ferroelectric orthorhombic HfO2, (C_{O}–N_{O}) defect complex, charge 0, spin 1/2, on the O site with 4 Hf at a mean 2.18 Å and the O site with 4 Hf at a mean 2.18 Å, about C1 symmetry, nucleus: Hf with 6 O at 2.07 to 2.22 Å and 1 C at 2.37 Å, 2.37 Å from the atom with the most spin | hybrid DFT (HSE06) (remark: the electron may be partly the host's own) | local spin population from Voronoi analysis 0.060 electrons | s-orbital spin population in the atom's PAW sphere 0.002 electrons | local p-channel spin population (PAW-sphere projection) 0.003 electrons | N_d↑ − N_d↓ in the atom's PAW sphere 0.047 electrons
3C-SiC in F-43m, Au on Si's site, 3C polytype, charge -2, spin 1/2, about Cs symmetry, nucleus: Si with 4 C at 1.81 to 1.90 Å, 4.99 Å from the atom with the most spin | DD-PBE0 on HSE06 geometries | local spin population from Voronoi analysis 0.009 electrons
zinc-blende InP in F-43m, No. 216, (Mg_{In}–P_{In}) defect complex, charge 0, spin 1/2, about C1 symmetry, nucleus: P with 1 P at 2.27 Å and 3 In at 2.61 to 2.65 Å, 4.05 Å from the atom with the most spin | DD-PBE0 on HSE06 geometries | local spin population from Voronoi analysis 0.077 electrons
monoclinic ZrO2 in P21/c, F on O's site next to interstitial F, charge -1, spin 1/2, on the O site with 3 Zr at a mean 2.09 Å, about C1 symmetry, nucleus: Zr with 6 O at 2.03 to 2.30 Å and 1 F at 2.34 Å, 3.42 Å from the atom with the most spin | DD-PBE0 on HSE06 geometries | local spin population from Voronoi analysis 0.031 electrons
wurtzite GaN, (F_{N}–F_{N}) defect complex, charge +1, spin 1/2, about C1 symmetry, nucleus: F with 2 Ga at 1.88 to 2.11 Å, part of the defect, 2.91 Å from the atom with the most spin | PBEsol on HSE06 geometries (remark: this charge is never the stable one) | local spin population from Voronoi analysis 0.029 electrons
diamond cubic Si, (Te_{Si}–O_{i}) defect complex, charge +1, spin 1/2, about Cs symmetry, nucleus: Si with 3 Si at 2.32 to 2.35 Å and 1 Te at 2.68 Å, with the most spin, mean of 2 alike | hybrid DFT (HSE06) (remark: probably depends on the cell's size) | local spin population from Voronoi analysis 0.122 electrons | s-orbital spin population in the atom's PAW sphere 0.004 electrons | local p-channel spin population (PAW-sphere projection) 0.042 electrons
cubic diamond (C), (Be_{C}–Mg_{C}) defect complex, charge +1, spin 1/2, about Cs symmetry, nucleus: C with 4 C at 1.53 to 1.54 Å, 2.38 Å from the atom with the most spin, mean of 2 alike | r²SCAN on HSE06 geometries | local spin population from Voronoi analysis 0.034 electrons
rutile SnO2 in P42/mnm, No. 136, point defect Zn_{Sn}, charge -1, spin 1/2, about Cs symmetry, nucleus: Sn with 6 O at 2.02 to 2.09 Å, 4.82 Å from the atom with the most spin, mean of 2 alike | hybrid DFT (HSE06) | local spin population from Voronoi analysis 0.000 electrons
cubic GaAs, (Se_{As}–V_{Ga}) defect complex, charge 0, spin 1, about Cs symmetry, nucleus: Ga with 4 As at 2.46 to 2.48 Å, 4.52 Å from the atom with the most spin, mean of 2 alike | DD-PBE0 on HSE06 geometries (remark: the ground state is unsure) | local spin population from Voronoi analysis 0.031 electrons
zinc-blende GaP, (N_{P}–V_{Ga}) defect complex, charge -1, spin 1, about C3v symmetry, nucleus: Ga with 4 P at 2.36 to 2.39 Å, 2.36 Å from the atom with the most spin, mean of 6 alike | DD-PBE0 on HSE06 geometries | local spin population from Voronoi analysis 0.020 electrons
HfZrO4 in Pc, No. 7, (Mg_{Hf}–W_{Hf}) defect complex, polar orthorhombic phase, Hf and Zr in alternate (001) planes, charge -1, spin 1/2, about C1 symmetry, nucleus: Mg with 6 O at 2.07 to 2.26 Å, part of the defect, 3.64 Å from the atom with the most spin | DD-PBE0 on HSE06 geometries | local spin population from Voronoi analysis 0.000 electrons
hexagonal La2O3, (F_{O}–Si_{La}) defect complex, charge +1, spin 1/2, on the O site with 6 La at a mean 2.73 Å, about C1 symmetry, nucleus: La with 7 O at 2.34 to 2.79 Å, 3.85 Å from the atom with the most spin | r²SCAN on HSE06 geometries (remark: this charge is never the stable one; the cell is far too small for this state) | local spin population from Voronoi analysis 0.007 electrons
β-Si3N4 in P63/m, C on Si's site next to Mg on Si's site, charge -1, spin 1/2, about C1 symmetry, nucleus: Si with 4 N at 1.70 to 1.74 Å, 1.7 Å from the atom with the most spin | PBEsol on HSE06 geometries | local spin population from Voronoi analysis 0.010 electrons
diamond-cubic Ge in Fd-3m, No. 227, vanadium at an interstitial site, at the measured lattice, charge +1, spin 2, about Td symmetry, nucleus: Ge with 4 Ge at 2.45 Å, 6.33 Å from the atom with the most spin, mean of 24 alike | hybrid DFT (HSE06) (remark: a mean over unlike nuclei or directions) | local spin population from Voronoi analysis 0.003 electrons | local p-channel spin population (PAW-sphere projection) 0.001 electrons
alpha-quartz SiO2 in P3221, No. 154, point defect Hg_{Si}, charge +1, spin 3/2, about C1 symmetry, nucleus: Si with 4 O at 1.59 to 1.69 Å, 3.96 Å from the atom with the most spin | PBEsol on HSE06 geometries (remark: a lower, rearranged state exists; the ground state is unsure) | local spin population from Voronoi analysis -0.006 electrons